Calculated properties

HSE06+D3 gives ordered In0.5Al0.5Cl3 [#5] (+1.5% uniaxial strain along [100], other dimensions held) a theoretical energy band gap of 5.24 eV.